Simulation summary

With BLYP, we obtain for alpha-germanium telluride in R3m an elastic constant C33 of 6.3 GPa, an elastic constant C44 of 6.0 GPa and an elastic constant C66 of 18.8 GPa.